DFT results

With r2SCAN+SOC, we obtain for GaIrRhZn (space group F-43m) (ε_biax = +1.5% in the (110) plane) a cell volume per atom of 13.7 Å³ per atom.